Calculated properties

Sc2AlN3 [C2/m] by DFT-PBE -> mean distance between the aluminum site and the 6 closest atoms 2.134 Å
wurtzite BP [P63mc] by GFN1-xTB (tight binding) -> directional harmonic mean hole mass ⟨1/m_h*⟩⁻¹ 0.293 m_e